[r2SCAN+U] Li3Co2Fe2O8 (P-1): magnetic moment = 0.00 μB/atom
[r2SCAN meta-GGA] Ca4GeP (P4/mmm, #123): magnetic moment = 0.00 μB/atom
[r2SCAN meta-GGA] CsRbBiF6 (P-31c): magnetic moment = 0.00 μB/atom
[r2SCAN meta-GGA] Ti5VNi4 (Pmma, #51): magnetic moment = 0.09 μB/atom
[r2SCAN+rVV10] Ba4AuAsI2 (P2/m, #10): magnetic moment = 0.00 μB/atom
[r2SCAN+rVV10] Ca6NiAs2 (P-62m, #189): magnetic moment = 0.00 μB/atom
[r2SCAN meta-GGA] Ba3Sr2Pt2 (C2/m, #12): magnetic moment = 0.02 μB/atom
[r2SCAN+U] Na2FeO3 (C2/m, #12): magnetic moment = 0.00 μB/atom